{"compound": "cubic CoNi₃Al₄", "space_group": "Im3̄m, No. 229", "system": "under biaxial strain of +1% in the (001) plane", "method": "SevenNet-0 (machine-learned potential)", "energy relative to the unstrained cell [meV/atom]": 0.742, "mean in-plane stress, positive in tension [GPa]": 1.029}
{"compound": "tetragonal LiCoNiF₆", "space_group": "P4₂nm, No. 102", "method": "PBE+U", "energy of formation [eV/atom]": -2.49}
{"compound": "K6Si2O7", "space_group": "P21/c", "system": "+0.8% uniaxial strain along [010]", "method": "r2SCAN", "remark": "doubtful", "hole mass (harmonic mean over directions) [m_e]": 7.672}
{"compound": "Zn2ZrSiO6", "space_group": "R3", "method": "PBEsol", "density [g/cm³]": 5.717, "mean distance to the nearest neighbour [Å]": 1.864, "lattice constant a [Å]": 5.065, "lattice constant c [Å]": 13.57, "mean distance from the Zr site to its 6 nearest neighbours [Å]": 2.094}